At the HSE06 level, Li_{i} in stibnite Sb2S3 (with the pure elements as reservoirs) (remark: a lower state may be missing; not checked against measurements) shows a formation energy with Fermi level in mid gap of -1.73 eV, a most stable charge with Fermi level in mid gap of 1 e and a formation energy with Fermi level at valence band top (charge +1) of -2.65 eV. According to rev-vdW-DF2 with HSE06 band edges, Be_{Mo} in hexagonal MoTe2 (with the pure elements as reservoirs) (remark: not converged with the cell's size; not checked against measurements) has a formation energy with Fermi level in mid gap of 2.75 eV and a most stable charge with Fermi level in mid gap of 0.00 e. At the rev-vdW-DF2 with HSE06 band edges level, Ga on Pb's site in rock-salt PbSe (Fm-3m) (with the pure elements as reservoirs) (remark: not checked against measurements) shows a formation energy with Fermi level in mid gap of 0.58 eV and a most stable charge with Fermi level in mid gap of -1 e. At the r²SCAN with HSE06 band edges level, B_{O} in orthorhombic MgZnO2 (Pmc21) (an ordered alloy, on the 2a site with 2 Mg + 2 Zn neighbours at a mean 1.98 Å, with the pure elements as reservoirs) (remark: an unsure finite-size correction; not checked against measurements) shows a formation energy with Fermi level in mid gap of 4.75 eV and a most stable charge with Fermi level in mid gap of 3 e.